First-principles data

At the PBEsol level, the band of the Si-O stretch of OH bonded to Si (4 modes per cell) at the reacting site after the step O-H* + SiMe3(NMe2) → O-SiMe3* + HNMe2 on Si(111) with each topmost Si atom capped by a single OH group (lateral cell size 1.2 nm²) (remark: not checked against measurements; an idealized termination; the product may have lower forms; rough, from few k-points) shows an in-plane infrared intensity I$_x$ + I$_y$ per cell of 37 km/mol.
According to r2SCAN+rVV10, the band of the skeletal bend at CH bonded to two C and Ru (mixed with the bend of CH bonded to two C and Ru; skeletal bend at Ru bonded to five C and two O; the higher in wavenumber of 2 such; one mode per cell) at the reacting site before the step O-Ru(C5H5)* + HCOOH → O-Ru(O2CH)* + CpH (earlier: RuCp2 binds at O-H and loses Cp as CpH) on OH-terminated α-cristobalite SiO$_2$(101) with 4.9 single Si-OH groups per nm² (lateral cell size 1.6 nm²) (remark: not checked against measurements) has an infrared band strength per cell for out-of-plane polarisation of 1.9 km/mol.
At the PBEsol level, the band of the antisymmetric N-C stretch of CH3 bonded to N (2 modes per cell) at the reacting site before the step N-Hf(NH2)(NMe2)2* + NH3 → N-Hf(NH2)2(NMe2)* + HNMe2 (earlier: Hf(NMe2)4 binds at N-H and loses NMe2 as HNMe2, then NH3 replaces the grafted group's NMe2 with NH2, releasing HNMe2) on β-Si$_3$N$_4$(0001) with 6.0 NH$_2$/nm² and 6.0 NH/nm² (lateral cell size 1.5 nm²) (remark: not checked against measurements; rough, from few k-points) shows an in-plane infrared intensity I$_x$ + I$_y$ per cell of 90 km/mol.
At the r2SCAN+rVV10 level, the band of the skeletal bend at C bonded to two C and three Ru (mixed with the Ru-C stretch of CH bonded to two C and Ru; bend of CH bonded to two C and Ru; one mode per cell) at the reacting site after the step C5H5* → C5H4* + H* (earlier: Cp is adsorbed alone) on bare Ru(0001) (1.0 nm² cell) (remark: not checked against measurements; the product may have lower forms) shows an infrared band strength per cell for out-of-plane polarisation of 2.3 km/mol.